Formula  Space group  Case  Method  Result  observed
TiPd$_2$  I4/mmm, #139  at 15 gigapascals  AM05  DOS near E$_F$ (about ±0.2 eV) 0.634 states/eV per atom; average Fermi velocity 3.549 10⁵ m/s  -
BaYCu$_2$Ga$_2$  P$\bar{3}$m1, #164  uniaxially strained by -1.2% along [1$\bar{1}$00]  DFT (PBEsol)  volume 22 A^3/atom  -
Nb$_3$W$_2$  I4/mmm, #139  -  hybrid DFT (HSE06)  bulk elastic modulus 233 GPa  -
Hg$_3$HfSe$_2$Br$_6$  P2$_1$/c, #14  shear strain of +1.12% between the [100] and [010] directions  hybrid DFT (HSE06)  average nearest-neighbour interatomic distance 2.573 Å; minimum first-shell distance around Se 2.528 Å; longest Se–X distance (X = first-shell neighbor) 2.552 Å  -
RhNi4  I4/mmm  -  rVV10  volume 12 A^3/atom  -
Ba$_2$PbWO$_6$  C2/m, #12  -  DFT (PBEsol)  formation energy from the elements -2.4 eV/atom  -
GaAl$_3$As$_4$  R3m, #160  ε$_{biax}$ = -3% in the (0001) plane  DFT (PBEsol)  calculated band gap 1.0 eV  unstrained Ga0.25Al0.75As (alloy, F-43m): band gap = 2.0 eV (300 K, indirect, Schottky barrier photoresponse)
Cs$_4$BiSbO$_5$  Cm, #8  -  MACE-MPA-0+D3(BJ) (machine-learned potential)  volume 28 A^3/atom  -
Fe$_2$NiZnN  P4/mmm, #123  -  PBEsol+SOC  DOS near E$_F$ (about ±0.2 eV) 0.755 states/eV per atom; maximum spin magnetic moment on a single atom 1.820 Bohr magnetons; max. abs. orbital moment on a single atom 0.012 Bohr magnetons  -
Nb$_2$Zr$_2$CN$_3$  R$\bar{3}$m, #166  -  DFT (LDA)  DOS near E$_F$ (about ±0.2 eV) 0.357 states/eV per atom  -
BeCaO$_2$  I$\bar{4}$2d, #122  -  vdW-DF3-opt1  volume 10 A^3/atom  -
Eu2Re3B6  C2/c  -  PBE+U  lattice parameter along the a axis 6.806 Å; unit-cell edge length b 10.62 Å; c-axis length 7.606 Å; conventional unit-cell parameter β 90.20 degrees  -